Simulation summary

amorphous SiO₂ with 4.1 OH/nm², reaction O-[C3H9Si]* + MoO2Cl2 → O-MoOCl2(O[C3H9Si])* at a full inhibitor layer of (diethylamino)trimethylsilane (bound by SiMe3(NEt2) + H* → SiC3H9* + C4H11N; 2.8 per nm²), 1.45 nm² cell, gas at 10 Pa | transition-state theory on rev-vdW-DF2//r2SCAN+rVV10 (remark: not checked against measurements; one patch of a glass that a learned potential made; the product can fall back, so it assumes a further step that takes 1 s; the slab has a lower form; with estimated vibrations) | log10(r_net / s⁻¹) per site at 250 °C, competing reactions neglected: -14.3 | log10(r_net / s⁻¹) per site at 400 °C, competing reactions neglected: -14.4 | log10(r_net / s⁻¹) per site at 550 °C, competing reactions neglected: -14.4
reaction of a surface-bound acac ligand with one O adatom yielding surface-bound CH₃C(O)CHC(CH₂)O and OH on the (0001) face of Ru, acac: acetylacetonate | harmonic transition-state theory on RPBE//rev-vdW-DF2 | log10 of the forward rate constant in site⁻¹ s⁻¹ at 200 °C and unit coverages: 0.6 | log10 of the forward rate constant in site⁻¹ s⁻¹ at 300 °C and unit coverages: 2.8 | log10 of the forward rate constant in site⁻¹ s⁻¹ at 400 °C and unit coverages: 4.4 | log10(k_rev/s⁻¹) at 300 °C, per site at unit coverages: 4.3
Ag-for-Ta substitution in amorphous Ta₄N₅, mean over sites | PBEsol on r2SCAN geometries (remark: not checked against measurements; a learned potential made the glass) | ΔE_sub, reference: bulk Ag, bulk Ta: 3.07 eV
amorphous InGaZnO4, Zn atom (bonded to 3 O; to 4 O without the defect; 1.90 Å from the defect) at an O vacancy (charge 0; the missing O was bonded to 1 In, 1 Ga and 1 Zn; nearest metals In at 1.8 Å, Zn at 1.9 Å, Ga at 2.3 Å, In at 2.9 Å and In at 3.5 Å) | HSE06 on r2SCAN geometries (remark: such values missed their lab check; a learned potential made the glass) | ⁶⁷Zn C_Q: 26.9 MHz
formation of SiH₂Cl* and Cl* from adsorbed SiH₂Cl₂ on (010)-oriented ScSi with Sc/Si surface termination (Miller indices for c < a < b) | harmonic transition-state theory on optB88-vdW//rev-vdW-DF2 (remark: the same calculation in rev-vdW-DF2 missed its lab check on barriers; it probably has a faster way to split; no saddle was found on the path) | lg(k_fwd/s⁻¹) at 200 °C: 13.0 | lg(k_fwd/s⁻¹) at 300 °C: 13.1 | lg(k_fwd/s⁻¹) at 400 °C: 13.1 | log10 of the reactive uptake coefficient per gas-surface collision at T = 300 °C: 0.0
otherwise Cl-covered Si(001) with a (2×1) reconstruction, reaction H2S(g) → SH* + H* (dissociative adsorption) at the two atoms of one dimer (bare Si and bare Si), 2.36 nm² cell | HSE06-D3(BJ)//r2SCAN+rVV10 with a CCSD(T) cluster correction (remark: r2SCAN+rVV10 missed its lab check on barriers) | forward reaction barrier from the adsorbed state: 0.40 eV | apparent activation energy (TS relative to the separated reactants): -0.73 eV | ΔE‡_rev: 2.03 eV
gaseous MoCpBr⁻, doublet, anion of: bromo(cyclopentadienyl)molybdenum | ωB97M-V//ωB97X-D3(BJ) | electronic energy of the sextet relative to the doublet: 0.27 eV
Si-O bond breaking by OH⁻(aq) in a cluster model of hydrogen silsesquioxane (SiH₃-OSiH₃), 3 further explicit waters, etchant at 1 mol/L, associative path | PBE0-D3(BJ)/SMD//B3LYP-D4 (remark: this method missed its lab check; rough, as its top isn't a saddle) | Gibbs free energy barrier at 25 °C (largest rise from the reactants or any preceding minimum): 37.1 kJ mol⁻¹ | log10 of the pseudo-first-order Eyring rate constant per bond in s⁻¹ at 25 °C and 1 mol/L etchant: 6.3
C2* → 2 C* on the Mo(321) surface | RPBE//rev-vdW-DF2 | forward activation barrier from the adsorbed reactant: 1.64 eV
H-passivated Si(001)-2×1, except at the reaction site, with a single C atom in the closest non-bonded top-layer site of the same type, reaction SiHCl3(g) → SiHCl2* + Cl* (dissociative adsorption) at the two atoms of one dimer (bare Si and bare Si), 2.36 nm² cell | r2SCAN+rVV10 (remark: this method missed its lab check on barriers) | forward reaction barrier from the adsorbed state: 0.26 eV | apparent activation energy (TS relative to the separated reactants): -0.17 eV | ΔE‡_rev: 2.28 eV | ΔE‡_overall, largest rise from any state to a subsequent one: 0.26 eV
a-In–Ga–Zn–O with cation ratio In:Ga:Zn = 3:1:2, Zn atom (bonded to 4 O at 1.91 to 1.98 Å), defect-free, quenched sample 7 | r2SCAN with semicore states (remark: such values missed their lab check; a learned potential made the glass) | ⁶⁷Zn C_Q: 14.1 MHz
titanium(III) nitride (Fm3̄m), in tension along [110], other stresses relaxed | RPBE (remark: past the first instability in r2SCAN) | Cauchy stress at 15% tensile strain: 40.2 GPa | Cauchy stress at 17.5% tensile strain: 42.9 GPa | Cauchy stress at 20% tensile strain: 44.9 GPa | Cauchy stress at 22.5% tensile strain: 46.0 GPa | Cauchy stress at 25% tensile strain: 46.8 GPa | Cauchy stress at 27.5% tensile strain: 47.5 GPa
vapor-phase ligand metathesis of Ti(CH₃)Cl₃ with SiH₂Cl₂ giving TiCl₄ and SiH₂ClCH₃ | ωB97M-V//ωB97X-D3(BJ) (remark: not checked against measurements) | enthalpy barrier at 298 K with respect to the free reactants on the singlet potential energy surface: 118.9 kJ mol⁻¹
CH₃NCO on the (111) surface of copper | rev-vdW-DF2 | closest N(ads)–Cu(surf) contact: 2.05 Å | closest C(ads)–Cu(surf) contact: 1.99 Å | d(C–H) in the adsorbate: 1.10 Å | maximum C-N bond length within the adsorbate: 1.48 Å | d(C–O) in the adsorbate: 1.21 Å
a free-standing (211) film of 2 cation layers cut from antipolar orthorhombic (Pbca) HfO2, indexed on a 10.0 × 5.2 × 5.0 Å cell, bare | r2SCAN+rVV10 (remark: not checked against measurements) | average bond distance in metal layer 1 counting inward from the surface (mean of top and bottom): 2.106 Å
a-Si₃N₄ slab terminated by NH₂ (4.3 nm⁻²) and NH (4.3 nm⁻²), (2,4-dimethylpentadienyl)(ethylcyclopentadienyl)ruthenium adsorbed on a full inhibitor layer of acetylacetone (enol) (bound by Hacac + NH2* → C5H7O2* + NH3; 3.4 per nm²), less one molecule per cell,, 1.16 nm² cell | transition-state theory on optB88-vdW//r2SCAN+rVV10 (remark: not checked against measurements; crowded by its periodic images; one patch of a glass that a learned potential made; the slab has a lower form; with estimated vibrations) | Ea(molecular desorption, 250 °C) in the Arrhenius rate law: 1.06 eV | log10(k_des/s⁻¹) for molecular desorption at 150 °C: 6.2 | log10(k_des/s⁻¹) for molecular desorption at 250 °C: 8.7 | log10(k_des/s⁻¹) for molecular desorption at 350 °C: 10.3
gaseous SiMe(vinyl), name: methyl(vinyl)silicon | ωB97M-V//ωB97X-D3(BJ) | E(cation, optimized) − E(cation, neutral geometry): -0.46 eV | ΔE for anion relaxation from the neutral equilibrium structure: -0.16 eV
the reaction Rh(MeCp)* + H* → Rh* + MeCpH* on Rh(211), MeCpH: 1-methylcyclopentadiene | optB88-vdW//rev-vdW-DF2 (remark: the same calculation in rev-vdW-DF2 missed its lab check; the saddle is only one stage's, and another may be higher; the barrier may be too low, as DFT didn't follow the whole path; DFT didn't follow the whole path) | activation energy relative to the separately adsorbed reactants: 1.45 eV
amorphous Al2O3 with 7.2 F per nm², surface Al atom (bonded to F and 3 O, and to N of the adsorbate; 1.5 Å below the adsorbate-free surface's top heavy atom) beside intact adsorbed SiH3(NiPr2), coverage 0.90 per nm² | HSE06 ΔSCF on r2SCAN+rVV10 geometries (remark: its lab check passed, but had no case like this; one small patch, and a learned potential made the glass; the surface is metastable, as it has a lower form; its calibration, in a metal, may not carry over; a bond of the surface opens) | EB(Al 2p3/2) (adsorbate-free surface E_vac = 0, calibrated to one experimental line): 81.92 eV
TaI₄ surface species on an Al₃Ta(110) slab with aluminum termination | detailed balance with unit sticking on optB88-vdW//rev-vdW-DF2 (remark: the same calculation in rev-vdW-DF2 missed its lab check on binding energies) | desorption rate constant at 200 °C, log10(k/s⁻¹): -18.4 | desorption rate constant at 300 °C, log10(k/s⁻¹): -12.1 | desorption rate constant at 400 °C, log10(k/s⁻¹): -7.7
the aqueous cleavage of the Si-Si bond of Si(SiH3)(OH)2-SiH3 (a cluster model of silicon) by HF with HCl, 3 further explicit waters, etchant at 1 mol/L, its parts already together, associative path | ωB97M-V/C-PCM//B3LYP-D4 (remark: this method missed its lab check) | Gibbs energy change ΔG for forming the prereaction complex from the separated reactants at 25 °C: 18.6 kJ mol⁻¹ | relative Gibbs energy of TS1 (Si-F bond forming and H transfer, 25 °C, separated reactants taken as zero): 72.1 kJ mol⁻¹ | Gibbs free energy of the intermediate (adduct) relative to the separated reactants at 25 °C: 71.0 kJ mol⁻¹ | free energy of the second transition state (Si–Si bond breaking, 2 hydrogen transfers) with respect to the isolated reactants at 25 °C: 102.1 kJ mol⁻¹ | ΔG(separated reactants → product complex) at 25 °C: -116.7 kJ mol⁻¹
gaseous RuH(Si(OSiH3)3)(chd)(CO)2, chd: 1,3-cyclohexadiene | ωB97X-D3(BJ) | net dipole moment: 2.81 D
SrCa2In2Ge (Cmcm), r2SCAN structure, axes a < b < c | PBEsol + Boltzmann transport with a constant mean free path (remark: the same calculation in r2SCAN missed its lab check; so anisotropic that a polycrystal's value can lie far from the mean) | weak-field ordinary Hall coefficient at 295 K with the magnetic field along the a axis: 39.3 ×10⁻¹⁰ m³/C | ordinary Hall coefficient R0 at 295 K in a weak field parallel to b (negative for electron-like carriers): -3.24 ×10⁻¹⁰ m³/C | low-field ordinary Hall coeff. (295 K, B ∥ c, n-type negative): -6.33 ×10⁻¹⁰ m³/C | directionally averaged low-field Hall coefficient R0 at T = 295 K: 9.89 ×10⁻¹⁰ m³/C
amorphous In-Ga-Zn oxide (In:Ga:Zn = 10:1:1), O atom (of a hydroxyl; neighbours In at 2.16 Å (which has 6 O), In at 2.16 Å (6 O), Zn at 2.39 Å (5 O); H at 0.985 Å; 0.98 Å from the defect) at interstitial H (charge +1; as a hydroxyl; nearest metals Zn at 2.2 Å, In at 2.5 Å, In at 2.6 Å, In at 2.7 Å and In at 2.9 Å), 1 eV broadening, energy scale calibrated to ZnO's measured peak | r2SCAN with a full core hole (remark: such values missed their lab check; a learned potential made the glass) | rising-edge energy at 0.25 Mb in the O K-edge absorption spectrum: 533.26 eV | center of gravity of the O K-edge absorption from 528 to 548 eV: 539.30 eV | photon energy of the 1st of 2 absorption maxima at the oxygen K edge: 537.9 eV | O K-edge absorption peak energy (2nd of 2 peaks): 540.3 eV